When La substituting for Ti (site 2 of 2) in TiAl3 (space group I4/mmm) (25% La) is calculated with r2SCAN+SOC, the density of states within about 0.4 eV of the Fermi level is 0.406 states/eV per atom.

When CuRh3Y2 (space group R-3m) is calculated with DFT (PBEsol), the density of states within about 0.4 eV of the Fermi level is 0.735 states/eV per atom, the shear modulus (Hill average) is 54.07 GPa, the Young's modulus (Hill average) is 145.3 GPa, the elastic constant C11 is 243.8 GPa, the elastic constant C12 is 115.2 GPa and the elastic constant C13 is 106.8 GPa.

We ran DFT (r2SCAN) on Sn2ZnRh4Fe (space group P4/mmm) and found that its density of states within about 0.4 eV of the Fermi level is 0.474 states/eV per atom, its spin polarisation near the Fermi level is -43.11 % and its largest spin moment on one atom is 3.420 μB.

When Ni substituting for Hf in rock-salt HfC (space group Fm-3m) (1 in 16) is calculated with DFT (r2SCAN), the density of states within about 0.4 eV of the Fermi level is 0.170 states/eV per atom.

We ran DFT (LDA) on a neutral Y vacancy in Sr3Mg4Y (space group P4/mmm) (32-atom cell) and found that its density of states within about 0.4 eV of the Fermi level is 0.913 states/eV per atom.

When a Nb_W center in AgW3 (space group Pm-3m) (1 of 24 replaced) is calculated with optB88-vdW, the density of states within about 0.4 eV of the Fermi level is 0.619 states/eV per atom.

When a neutral Mo_W center (next to 12 Co, 1 Nb and 3 W) in Co8MoW2Nb (space group P3m1) (36-atom supercell) is calculated with DFT (r2SCAN) (remark: doubtful: a missing or small moment may come from starting with too little spin, or none), the density of states within about 0.4 eV of the Fermi level is 1.415 states/eV per atom.

When PtNbGe (space group P-6m2) is calculated with DFT (PBEsol), the density of states within about 0.4 eV of the Fermi level is 0.676 states/eV per atom.